compound  symmetry  system  method  remark  result
β-silicon nitride  No. 176  (C_N–v_N) defect complex, on the N site with 3 Si neighbours at a mean 1.74 Å and the N site with 3 Si neighbours at a mean 1.74 Å, net spin 1 μB at charge -1 and 0 μB at charge -2, in a metastable form at charge -1  r²SCAN + one-dimensional multiphonon theory with HSE06 coupling  the pair isn't bound at some charges; from an extrapolated curve; other routes probably dominate; such values missed their lab check badly, and real capture can be far faster  direct multiphonon capture cross-section at 300 K (hole capture at charge -2) 3.3e-22 cm²
a-In-Zn-O (cation ratio In:Zn = 1:3)  -  In atom (with a share of the trapped electrons; neighbours O at 2.09, 2.14, 2.15 and 2.23 Å; nearest metal Zn at 2.81 Å; 1.99 Å from the defect) at an O vacancy with one H 2.1 Å away (charge -1; as H on metal; the missing O was bonded to 2 In and 2 Zn; the metals nearest to the vacant site are Zn at 1.7 Å, In at 2.0 Å, Zn at 2.3 Å, In at 2.6 Å and Zn at 2.6 Å)  r2SCAN  a learned potential made the glass; it may ionize in a larger cell; metals trap two of the electrons, and in HSE06 such forms are almost never as stable as charge +1  gain of s electrons in the atom's sphere (relative to the same atom without the defect) 0.07
aqueous-phase oxidation of Si(GeH3)(OH)2-GeH3 (a model cluster for SiGe) with H2O2 at the Si-Ge bond  -  1 further explicit water, etchant at 1 mol/L, multistep oxidation  PBE0-D3(BJ)/SMD//B3LYP-D4  this method missed its lab check  Gibbs energy of the reactant complex relative to the separated reactants (25 °C) 20.2 kJ/mol; Gibbs energy of the first transition state relative to the separated reactants (Si-O forms and 2 H transfers, 25 °C) 102.0 kJ/mol; Gibbs energy of the intermediate relative to the separated reactants (adduct, 25 °C) 69.5 kJ/mol; Gibbs energy of the second transition state relative to the separated reactants (Ge-O forms, Si-Ge breaks, O-O breaks and H transfer, 25 °C) 74.8 kJ/mol; Gibbs energy of the product complex relative to the separated reactants (25 °C) -439.7 kJ/mol
α-Al2O3(0001) surface without adsorbates  -  band of the antisymmetric deformation of CH3 bonded to N (mixed with the umbrella of CH3 bonded to N; 8 modes per cell) at the reacting site after the step SiMe2(NMe2)2 → SiMe2(NMe2)* + NMe2*, 1.4 nm² cell  PBEsol  not checked against measurements; other bonds also changed, which the equation doesn't show; the product may have lower forms; rough, from few k-points  infrared intensity (per cell, summed over both in-plane directions) 88 km/mol
interstitial Ru in amorphous Y2O3  -  charge 0, mean over cells  DD-PBE0 on r²SCAN geometries  not checked against measurements; a learned potential made the glass; an electronic state is unsure; a lower path may be missing  barrier to migrate 10 Å from its lowest site 2.86 eV
HfO2  Pca21  polar orthorhombic structure, axes b < c < a, in tension along [100], other stresses relaxed  r2SCAN  on a coarse k-mesh that may miss the band edges  band gap (at r2SCAN's highest stress) 5.10 eV
bare Ir(111)  -  band of the Ir-O stretch of O bonded to Ir and Mo (one mode per cell) at the reacting site after the step MoOCl4 → MoOCl3* + Cl*, 1.0 nm² cell  PBEsol  not checked against measurements; the product may have lower forms  infrared intensity (per cell, field normal to the surface) 5.0 km/mol
diffusion of the interstitial C along the coincidence interface of Al3Sc(111) with Ti(0001)  -  matched at 1:4 surface cells, rotated by 0°, Ti strained by -1.6% and -1.6%  RPBE  the same calculation in r2SCAN missed its lab check; an idealized interface; the defect probably lies lower away from the interface  migration barrier (along [10-1]) 1.13 eV; migration barrier (along [-12-1]) 1.13 eV; migration barrier in the easiest direction minus the bulk's -0.62 eV; migration barrier in the easiest direction minus the bulk's, plus the segregation energy -1.91 eV
zircon-type hafnium silicate  -  point defect N_O, net spin 1 μB at charge +2 and 0 μB at charge +1, in a metastable form at charge +1  HSE06  one charge is never the lowest (negative U); the same atoms are lower as another defect; such values missed their lab check  emission width at 0 K (electron capture at charge +2) 0.63 eV
wurtzite gallium nitride  -  (Ca_Ga–F_i) defect complex, in its lowest form at each charge  r2SCAN  not checked against measurements  lowest principal value of the elastic dipole (positive if it expands the crystal) (charge -1, Fermi level at the valence band top) 19.7 eV; middle principal value of the elastic dipole (positive if it expands the crystal) (charge -1, Fermi level at the valence band top) 22.3 eV; highest principal value of the elastic dipole (positive if it expands the crystal) (charge -1, Fermi level at the valence band top) 23.3 eV
amorphous In-Ga-Zn oxide (In:Ga:Zn = 2:3:1)  -  Ga atom (bonded to 4 O; 3.68 Å from the defect) at an O vacancy with one H 3.0 Å away (charge -1; as H on metal; the missing O was bonded to 2 Ga and 1 Zn; the metals nearest to the vacant site are Zn at 1.8 Å, In at 2.0 Å, In at 2.5 Å, Ga at 3.3 Å and Ga at 3.5 Å)  r2SCAN  such values missed their lab check; a learned potential made the glass; metals trap two of the electrons, and in HSE06 such forms are almost never as stable as charge +1; includes a lasting rearrangement of the glass  quadrupole coupling C_Q of ⁷¹Ga -16.4 MHz; field-gradient asymmetry η 0.31
AlN(0001) with 75% of the surface Al atoms terminated by NH2 and 25% by NH3, after adsorption of 1.0 HCl/nm²  -  1.00 nm² cell  RPBE//r²SCAN+rVV10  a rebuilt layer, which a real surface needn't reach; the polar slab has an unscreened field  shift of the vacuum level from the unmodified surface (against the potential deep in the slab) 0.73 eV